First-principles data

| formula | space group | system | method | remark | DOS near E<sub>F</sub> (about ±0.4 eV) [states/eV per atom] |
|---|---|---|---|---|---|
| As<sub>3</sub>GeLa<sub>2</sub>Pd<sub>4</sub> | #21 | - | DFT-r2SCAN | - | 0.409 |
| AgAl<sub>4</sub> | #12 | germanium incorporated on the aluminum sublattice, 1 in every 24 substituted | r2SCAN+rVV10+SOC | - | 0.342 |
| half-Heusler MgNiSb | F-43m | - | optPBE-vdW | - | 0.503 |
| C<sub>5</sub>Y<sub>4</sub> | #55 | lanthanum incorporated on the yttrium sublattice (5-fold site), 1 in every 16 substituted | DFT-HSE06 | doubtful: the cells may differ in a second way, such as a distortion that only some of them made, so their differences needn't come from the stated change | 0.245 |